Calculated properties

zinc-blende NbN was studied in PW91, where its N(E) within ~0.2 eV of EF equals 0.692 states/eV per atom and its mean carrier speed at the Fermi energy equals 3.735 10⁵ m/s.
BiSb (space group F-43m) was studied in PBE+D3(BJ), where its N(E) within ~0.2 eV of EF equals 0.507 states/eV per atom and its ΔE relative to R3m equals 377.0 meV per atom.
Hf3Zr2N5 (space group #12) ((001) plane strained biaxially by +4.5%) was studied in SCAN, where its N(E) within ~0.2 eV of EF equals 0.321 states/eV per atom.
Within revPBE, B20 NiSi (space group P213) is found to have a N(E) within ~0.2 eV of EF of 0.344 states/eV per atom.
Within GGA-PBEsol, NiCu7 (space group #225) ((001) plane strained biaxially by +1%) is found to have a N(E) within ~0.2 eV of EF of 0.324 states/eV per atom, an E_strain of 0.867 meV per atom and an average in-plane stress (tensile positive) of 1.349 GPa.
Ti4NbN5 (space group #166) (uniaxial strain ∥ [0001]: -1.6%) was studied in GGA-PBEsol, where its N(E) within ~0.2 eV of EF equals 0.430 states/eV per atom, its E_strain equals 2.832 meV per atom and its axial stress under uniaxial loading (tensile positive) equals -5.766 GPa.
Within RPBE, BaPtAl (space group P-6m2) is found to have a N(E) within ~0.2 eV of EF of 0.898 states/eV per atom.
NbWGe2Si2 (space group #8) (+2% biaxial strain in (001), no Poisson relaxation) was studied in PBE+SOC, where its N(E) within ~0.2 eV of EF equals 0.277 states/eV per atom.
Within r²SCAN, BaGa2H2 (space group #164) (uniaxial strain ∥ [0001]: -1.5%) is found to have a N(E) within ~0.2 eV of EF of 0.037 states/eV per atom, an E_strain of 0.795 meV per atom and an axial stress under uniaxial loading (tensile positive) of -0.846 GPa.
Within WC, CuBiOTe (space group P4/nmm) (+1% biaxial strain in the (001) plane) (remark: doubtful) is found to have a N(E) within ~0.2 eV of EF of 0.103 states/eV per atom.
Ba2HfRuO6 (space group #123) ((001) plane strained biaxially by -1.6%) was studied in r²SCAN (remark: not the ground state), where its N(E) within ~0.2 eV of EF equals 0.155 states/eV per atom, its spin polarisation in the vicinity of the Fermi level equals -86.35 %, its maximum atom-resolved spin moment equals 1.420 μB and its average in-plane stress (tensile positive) equals -5.924 GPa.
Hf2N (space group #136) was studied in revPBE, where its N(E) within ~0.2 eV of EF equals 0.423 states/eV per atom.
Within DFT-LDA, InBAsSb (space group Pm) is found to have a N(E) within ~0.2 eV of EF of 0.325 states/eV per atom.
WGeSi (space group #107) ((100) plane strained biaxially by +2.25%) was studied in GGA-PBE, where its N(E) within ~0.2 eV of EF equals 0.231 states/eV per atom and its mean carrier speed at the Fermi energy equals 4.617 10⁵ m/s.
A sheet of MoReSe4 (+2% biaxial strain in its plane) was studied in GGA-PBE, where its N(E) within ~0.2 eV of EF equals 0.501 states/eV per atom.
Within PBE+U, ScNiO3 (space group #99) (using the ScFeO3 cell parameters) is found to have a N(E) within ~0.2 eV of EF of 0.344 states/eV per atom, a spin polarisation in the vicinity of the Fermi level of 71.74 % and a maximum atom-resolved spin moment of 1.419 μB.